crystal & space group & system & functional & remark & result \\
\hline
amorphous InGaZnO$_{4}$ quenched at 3 K/ps & - & O atom (bonded to 1 In, 1 Ga and 1 Zn; 2.91 Å from the defect) at an O vacancy (charge +2; the missing O was bonded to 1 In, 1 Ga and 2 Zn; nearest metals Zn at 2.1 Å, Zn at 2.3 Å, In at 2.5 Å, Zn at 3.0 Å and Ga at 3.1 Å) & r2SCAN & such values missed their lab check; a learned potential made the glass; includes a lasting rearrangement of the glass & ¹⁷O NMR quadrupolar coupling parameter C_Q 5.61 MHz; quadrupolar asymmetry parameter η$_{Q}$ 0.42 \\
the reaction BHCl2* → BHCl* + Cl* on Mo(111) & - & - & r2SCAN+rVV10//rev-vdW-DF2 & the same calculation in rev-vdW-DF2 missed its lab check; a reactant or product has no intact minimum; further bonds break past the saddle & barrier height from the adsorbed reactant to the transition state 0.11 eV; apparent activation energy relative to the gas-phase reactant -2.67 eV \\
gas-phase dissociative ionization e⁻ + Hacac → CH3C(O)CHC(CH2)OH⁺ (rearranged) + H + 2 e⁻ & - & parent molecule: acetylacetone (enol) & CCSD(T)//ωB97X-D3(BJ) & - & thermodynamic threshold (T = 0 K) 12.43 eV \\
hydroxylated α-cristobalite SiO$_{2}$(101) with 4.9 single silanols per nm² & - & reaction O-SiMe3* + MoO2Cl2 → O-MoO2Cl* + SiMe3Cl (inhibitor's displacement; following O-H* + SiMe3(NMe2) → O-SiMe3* + HNMe2; the grafted Si is bonded to one O of the surface), 1.63 nm² surface cell & r2SCAN+rVV10 & not checked against measurements & reactant adsorption energy (negative if bound) -0.70 eV; energy of the separated products relative to the separated reactants 0.17 eV; ΔE$_{rxn}$ from the separated reactants to the adsorbed products, prior to desorption -0.40 eV; energy cost of desorbing the gaseous product from the surface 0.57 eV \\
clean Ru(0001) surface & - & reaction HfCp(OMe)3 → C8H13HfO3* + H* (by C-H scission; HfCp(OMe)3 = (cyclopentadienyl)trimethoxohafnium) at a full inhibitor layer of bis(dimethylamino)dimethylsilane (bound by SiMe2(NMe2)2 → SiC6H17N2* + ½ H2; 1.9 per nm²), less one molecule per cell,, 1.57 nm² supercell & rev-vdW-DF2//r2SCAN+rVV10 & not checked against measurements & saddle-point energy relative to the isolated reactants -0.55 eV; activation barrier from the adsorbed state 0.79 eV; transition-state energy difference between the inhibited and uninhibited surfaces (inhibited − uninhibited, each at its best site) 1.28 eV; reaction energy to the adsorbed products, relative to the separated reactants -1.17 eV \\
Sc-Ta co-doped m-ZrO$_{2}$ (P21/c), 6.25 cat% Sc and 6.25 cat% Ta & - & zero stress, one Zr$_{28}$Sc$_{2}$Ta$_{2}$O$_{64}$ special quasirandom structure (SQS) & r2SCAN+rVV10 & - & volumetric mass density 6.024 g/cm³; effective polar phonon frequency 348 cm-1 \\
amorphous mixed oxide of indium, gallium and zinc in the atomic proportions 2:1:1 & - & Ga atom (bonded to 5 O; to 6 O without the defect; 4.00 Å from the defect) at an O vacancy holding one H (charge -1; as H on metal; the missing O was bonded to 4 In; nearest metals In at 1.9 Å, In at 2.4 Å, In at 2.7 Å, In at 2.9 Å and In at 3.5 Å) & LAK on r2SCAN geometries & such values missed their lab check; a learned potential made the glass; it may ionize in a larger cell; metals trap two of the electrons, and in HSE06 such forms are almost never as stable as charge +1; the sign means little, as η is near 1 & ⁷¹Ga C_Q -7.2 MHz \\
amorphous Al2O3 with 7.2 OH per nm² & - & reaction O-H* + HfCl4 → O-HfCl3* + HCl at a full inhibitor layer of acetic acid (bound by AcOH + OH* → C2H3O2* + H2O; 5.4 per nm²), less one molecule per cell,, 1.11 nm² cell, gas at 10 Pa & transition-state theory on HSE06-D3(BJ)//r2SCAN+rVV10 & not checked against measurements; one patch of a glass that a learned potential made; the reference layer relaxed to a lower form; the slab has a lower form; with estimated vibrations & log10 of the net turnover frequency in s⁻¹ at 150 °C, neglecting competing reactions -9.8; log10 of the net turnover frequency in s⁻¹ at 250 °C, neglecting competing reactions -5.4; log10 of the net turnover frequency in s⁻¹ at 350 °C, neglecting competing reactions -2.5 \\
monoclinic hafnium oxide & P2$_{1}$/c, #14 & iron at the hafnium position (Fe$_{\mathrm{Hf}}$), N↑ − N↓ equivalent to 4 μB at q = 0 and 5 μB at q = -1 & DD-r2SCAN & the spin is unsure; the host also self-traps holes; from an extrapolated curve; such barriers missed their lab check, and real ones can be far lower & classical hole capture barrier at charge -1 from the configuration coordinate diagram 0.00 eV; Marcus barrier height for hole trapping at the defect with charge -1 0.00 eV \\